Crystal  Symmetry  Theory  Remark  Γ-point LO phonon wavenumber [1/cm]  lab value
gadolinium orthoferrite (GdFeO3)  -  GGA-PBEsol  the highest of several in any direction  551  -
LiV3O8  P21/m  GGA-PBEsol  the highest of several in any direction  1042  -
orthorhombic Al2W3O12  -  r2SCAN+rVV10  the highest of several in any direction  1065  -
rocksalt EuSe  Fm-3m  vdW-DF-cx  the same as its TO mode, since it is a metal in this method  150  zone-centre LO phonon = 189 cm⁻¹ (cubic, 2 K, IR measurement)
rocksalt NbC  Fm-3m  HSEsol  the same as its TO mode, since it is a metal in this method  562  -
cubic perovskite SrTiO3  -  HSE  the highest of several  782  -
Nd2Zr2O7  Fd-3m  RPBE  the highest of several  626  -
chalcostibite CuSbS2  -  revPBE+D3  the highest of several in any direction  364  -
rocksalt EuTe  -  BLYP  the same as its TO mode, since it is a metal in this method  92.2  EuTe (phase not stated): zone-centre LO phonon = 145 cm⁻¹ (1.8 K, resonant Raman scattering)
tetragonal SrMoO4  -  r²SCAN  the highest of several in any direction  917  -
zircon-type ScPO4  I41/amd  r2SCAN0  the highest of several in any direction  1252  -
ZnAl2O4 spinel  Fd-3m  PBE0  the highest of several  838  -